compound; system; functional; remark; EB(Zr 3d) − EB(Zr 3d, perfect crystal) [eV]
monoclinic O2Zr; Al atom occupying a Zr lattice site, charge -1, atom: Zr with 7 O at 2.06 to 2.31 Å, 3.6 Å from the defect; HSE06 ΔSCF on r2SCAN geometries; such values missed their lab check, which had only other elements; -0.39